PBE run on La5Fe2Co17 (space group R-3m) finished: volume = 15.1 Å³/atom
LDA run on Y3BiO4Se2 (space group Amm2), -0.5% biaxial strain in the (010) plane finished: volume = 16.8 Å³/atom